First-principles data

Task: estimate the r2SCAN result for CoPtSi (F-43m, No. 216).
Answer: density 11.48 g/cm³, mean distance to the nearest neighbour 2.366 Å, lattice constant a 5.465 Å and mean distance from the Co site to its 4 nearest neighbours 2.366 Å

Task: estimate the r2SCAN result for SnInPd (Ima2, No. 46).
Answer: density 9.166 g/cm³, mean distance to the nearest neighbour 2.847 Å, lattice constant a 5.697 Å, lattice constant b 6.586 Å, lattice constant c 6.566 Å and mean distance from the Pd site to its 10 nearest neighbours 2.851 Å